Computed values

We ran PBEsol on Pd8Se7S in #1 (at 4.5 gigapascals) (remark: doubtful: the average over energy may be far from the value at the Fermi level itself, and can even change the other way) and found that its near-Fermi-level density of states (DOS, window half-width ≈ 0.4 eV) is 0.325 states/eV per atom.